Computed values

When S on N's site next to a vacancy of N in wurtzite GaN in P63mc (in its lowest form at each charge) is calculated with r²SCAN (remark: its two charges lie on unlike sites or axes; not checked against measurements), the transition level above valence band (+1/0) is 2.00 eV, the pressure coefficient of the transition level's height above the valence band (+1/0) is -1 meV/GPa and the pressure coefficient of the transition level's depth below the conduction band (+1/0) is 37 meV/GPa.

We ran HSE06 on an O vacancy near the interface of Al2O3 on Ge(001) (0.6 Å into the amorphous Al2O3 from interface 2, the lower (001) face of Ge against Al2O3, at a site bonded to 1 Al + 2 Ge) (remark: one site in one model; one charge is only metastable; includes a wider rearrangement of the stack; not converged with the cell's size; this method missed its lab check; includes rebonding) and found that its mass-weighted displacement ΔQ between the charge states (0/-2) is 17.1 amu^½ Å.

We ran PBEsol on HSE06 geometries on F_O-Mg_Al in corundum (Al2O3) (charge -1, spin 1/2, about C1 symmetry, nucleus: O with 4 Al at 1.85 to 2.02 Å, 2.02 Å from the atom with the most spin) (remark: this charge is never the stable one) and found that its isotropic ¹⁷O hyperfine coupling a is -90.4 MHz, its axial ¹⁷O hyperfine coupling b (A∥ = a + 2b) is -4.51 MHz, its quadrupole coupling eQVzz/h of ¹⁷O is 2.33 MHz and its net spin on the atom (in its Voronoi cell) is 0.043 electrons.

We ran HSE06 ΔSCF on r²SCAN geometries on a Ga atom (neighbours O at 1.82, 1.87 and 1.89 Å; H at 1.59 Å; nearest metal Zn at 2.95 Å; 1.59 Å from the defect) at an O vacancy holding one H (charge +1; as H on metal; the missing O was bonded to 2 Ga and 1 Zn; nearest metals Ga at 1.9 Å, Zn at 2.0 Å, Ga at 2.5 Å, Ga at 2.5 Å and Zn at 3.5 Å) in amorphous Ga-Zn-O with Ga:Zn = 2:1 (remark: not checked against measurements; a learned potential made the glass; includes a lasting rearrangement of the glass; without the cell's charged background, about 0.2 eV higher per unit of positive charge) and found that its core-level Ga 2p binding-energy shift (relative to its element's mean in the defect-free film) is 0.34 eV.

When the H3PO4-aided Si-O hydrolysis step in aqueous etching of Hf silicate (cluster model Si(OH)3-OHf(OH)3) (plus 3 explicit H2O, etchant conc. 1 M, proceeding associatively on a path other than the lowest found) is calculated with LC-ωPBE-D3(BJ)/SMD//B3LYP-D4 (remark: this method missed its lab check; the metal has fewer neighbors than in many solids, so may react far more easily than its film; the metal may hold too few waters; forms with a further bridge, which can be much lower, were left out), the Gibbs energy barrier at 25 °C (largest rise from the reactants or any minimum reached first) is 81.7 kJ/mol.

We ran r²SCAN+rVV10 on the reaction O-AlH2(NMe3)* + H2O → O-AlH(OH)(NMe3)* + H2 (co-reactant's ligand exchange; following O-H* + AlH3(NMe3) → O-AlH2(NMe3)* + H2; the grafted Al is bonded to one O of the surface) on α-cristobalite SiO2(101) with a single-silanol density of 4.9 nm⁻² (computational cell spanning 1.63 nm^2) and found that its highest occupied level of the slab (before the step, relative to vacuum) is -6.73 eV, its lowest unoccupied level of the slab (before the step, relative to vacuum) is -0.96 eV and its change in the cell's outward dipole (at the transition state, from the surface before the step) is -0.12 e Å.

We ran RPBE//rev-vdW-DF2 on CF3C(O)CCO* on Rh(100) (remark: the same calculation in rev-vdW-DF2 missed its lab check) and found that its formation energy (against H2O(g), CH4(g), HF(g) and H2(g)) is 8.66 eV.

When the reaction Al(CH3)3* → Al(CH3)2* + CH3* on Al/Ni-terminated NiAl(110) precovered with 3.7 (Cp) per nm² (1.64 nm² cell) is calculated with rev-vdW-DF2 (remark: this method puts whole depositions too far uphill; it may split as it lands; an adsorbed state may be short-lived), the reaction energy (each species adsorbed separately) is 0.32 eV.

When an O atom (bonded to 3 Ga; to 1 In and 2 Ga without the defect; 3.76 Å from the defect) at an O vacancy with two H 4.0 and 5.8 Å away (charge +2; as one H on metal and a hydroxyl; the missing O was bonded to 3 Ga; the metals nearest to the vacant site are Ga at 2.1 Å, Ga at 2.2 Å, Ga at 2.6 Å, Ga at 2.8 Å and Ga at 3.0 Å) in amorphous In-Ga-O with In:Ga = 1:5 is calculated with r²SCAN (remark: such values missed their lab check; a learned potential made the glass; includes a lasting rearrangement of the glass), the quadrupole coupling C_Q of ¹⁷O is 5.87 MHz and the field-gradient asymmetry η is 0.26.

When RuO2 (100) in P42/mnm, No. 136 (rutile-type, 17.9 Å slab model with two oxygen-terminated surfaces, cut across a 0.50 Å interlayer gap, geometry optimized in the 1×1 cell) is calculated with r²SCAN, the work function is 5.78 eV. In the lab, RuO2 (P42/mnm) shows a work function of 4.9 eV.

We ran HSE06 (partly with r²SCAN force constants) + T-matrix and Boltzmann transport on Y_In in wurtzite InN in P63mc, No. 186 (N_defect = 1E+20 cm-3, zero defect charge) (remark: the same calculation in r2SCAN missed its lab check) and found that its lattice thermal conductivity at 300 K (perpendicular to c) is 96.3 W/(m K) and its lattice thermal conductivity at 300 K (along c) is 97.6 W/(m K).

When *Ir(CH2CHCH2)3 → *Ir(CH2CHCH2)2(CH2CCH2) + *H on Ir(111) predosed with oxygen to 7.4 atoms nm⁻² (periodic surface cell of 1.61 square nanometres) is calculated with r²SCAN+rVV10//rev-vdW-DF2 (remark: the same calculation in rev-vdW-DF2 missed its lab check on clean surfaces' barriers; the barrier may be far too high, as the path may not begin at the reactant's lowest pose; it binds differently on the clean surface), the energy of the transition state less that on the clean surface, both relative to the gas is 0.43 eV.

When 2H-MoTe2 (P63/mmc) with P on 1% of the Te sites (2.6×10²⁰ cm⁻³) (bulk layered crystal, periodic array of neutral dopants, at the undoped r2SCAN+rVV10 lattice, no spin-orbit coupling) is calculated with TASK on r²SCAN+rVV10 geometries (remark: not checked against measurements; the valence band edge is ill-defined), the shift on doping of the lowest level into which the valence band edge splits (minority spin) is -0.091 eV, the spectral weight of the lowest level into which the valence band edge splits (minority spin) is 64 %, the shift on doping of the second-lowest level into which the valence band edge splits (minority spin) is 0.279 eV and the spectral weight of the second-lowest level into which the valence band edge splits (minority spin) is 33 %.

We ran r²SCAN on an O atom (bonded to 2 In, 1 Ga and 1 Zn; 2.82 Å from the defect) at an O vacancy (charge 0; the missing O was bonded to 3 In; nearest metals In at 1.9 Å, In at 2.0 Å, In at 2.6 Å, Ga at 2.7 Å and Ga at 3.2 Å) in amorphous In-Ga-Zn oxide (In:Ga:Zn = 2:1:3) (remark: such values missed their lab check; a learned potential made the glass) and found that its quadrupole coupling C_Q of ¹⁷O is 1.52 MHz and its field-gradient asymmetry η is 0.60.

When the band of the antisymmetric C-H stretch of CH3 bonded to N (the lower in wavenumber of 2 such; 9 modes per cell) at the reacting site after the step Ge-H* + Hf(NMe2)4 → Ge-Hf(NMe2)3* + HNMe2 on Ge(111) with a full monolayer of H in on-top sites (slab model with a cell area of 1.2 nm²) is calculated with r²SCAN+rVV10 (remark: the product may have lower forms), the mean length of the stretching bonds is 1.100 Å and the Cartesian force constant between the bond's two atoms (along the bond) is 27.8 eV/Å².

We ran r²SCAN+rVV10 on the reaction NH3 → NH2* + H* (dissociative adsorption) on pristine MgO(100) surface (1.41 nm² simulation cell) (remark: the saddle covers only part of the step; the saddle may be that of another motion) and found that its Bader charge of the reacting Mg atom at the transition state is 1.75 e, its Bader charge of the reacting O atom at the transition state is -1.72 e, its Bader charge of the reacting N atom at the transition state is -1.16 e and its Bader charge of the reacting H atom at the transition state is 0.38 e.

We ran HISS on an O vacancy holding one H in amorphous In-Ge oxide (In:Ge = 5:1) (mean over sites) (remark: a learned potential made the glass; not checked against measurements) and found that its reaction energy per H of filling the vacancy from H2 gas (negative if favourable) (charge 0 when empty and +1 when filled, Fermi level at the conduction band minimum) is -0.34 eV and its reaction energy per H of filling the vacancy from H2 gas (negative if favourable) (charge +2 when empty and +1 when filled, Fermi level at the conduction band minimum) is -0.62 eV.

When the product complex of the gas-phase ligand exchange Ti(CH3)2Cp2 + Zn(C2H5)2 → Ti(C2H5)(CH3)Cp2 + Zn(C2H5)(CH3) (multiplicity = 1) is calculated with r²SCAN-D4//ωB97X-D3(BJ) (remark: not checked against measurements), the enthalpy at 298 K relative to the separated reactants is -30.0 kJ/mol.

When a Ga atom (bonded to 4 O at 1.83 to 1.90 Å) (the 2nd highest in coupling of 3 such) in amorphous Ga-Zn-O with Ga:Zn = 5:1 (sample 7, generated by quenching, no defect introduced) is calculated with r²SCAN (remark: such values missed their lab check; a learned potential made the glass), the quadrupole coupling C_Q of ⁷¹Ga is -13.0 MHz and the field-gradient asymmetry η is 0.69.

We ran PBEsol on the band of the symmetric Ru-C stretch of CH2 bonded to C and two Ru (one mode per cell) at the reacting site after the step Et* → CH2=CH2* + H* (earlier: Et is adsorbed alone) on bare Ru(0001) (1.0 nm² cell) (remark: the product may have lower forms) and found that its mean length of the stretching bonds is 2.186 Å.

We ran RPBE at r²SCAN's lattice on N on P's site next to interstitial H in zinc-blende GaP in F-43m (charge +1, C3v symmetry, local vibrational mode: the highest of 4, mainly a stretch of N-H) and found that its harmonic wavenumber (64-site cell, one k-point) is 3295 cm-1.

When an O atom (bonded to 3 Ga at 1.86 to 1.95 Å; 2.5 Å from the defect's centre; 6.0 Å into the β-Ga2O3 from the other interface) at an O vacancy (charge 0; 6.0 Å into the β-Ga2O3 from the interface) in a stack of amorphous Al2O3 on the (-201) surface of β-Ga2O3 is calculated with HSE06 ΔSCF (remark: atoms' shifts narrowly missed their lab check; one small model of the interface; the glass has partly ordered), the core-level O 1s binding-energy shift (relative to the same atom without the defect) is 0.20 eV.

We ran PBEsol on HSE06 geometries on Pd_Zr in monoclinic ZrO2 in P21/c, No. 14 (charge -3, spin 1/2, about C1 symmetry, nucleus: Pd with 4 O at 2.09 to 2.26 Å, part of the defect and with the most spin) and found that its net spin on the atom (in its Voronoi cell) is 0.659 electrons.

When the second transition state in the aqueous cleavage of the Si-O bond of Si(OH)3-OSi(CH3)3 (a cluster model of a silylated oxide or low-k film) by water (3 further explicit waters, in pure water, associative path; at this point: H transfer) is calculated with ωB97M-V/SMD//B3LYP-D4, the Si-O Wiberg bond order (bond to the leaving group) is 0.48, the intrinsic atomic orbital charge on the central Si is 1.86 e and the intrinsic atomic orbital charge on the leaving O is -0.92 e.